| Crystal | Symmetry | Functional | Theoretical minimum direct band gap [eV] |
|---|---|---|---|
| triclinic CuIrF<sub>6</sub> | P-1, triclinic | hybrid DFT (HSE06) | 2.11 |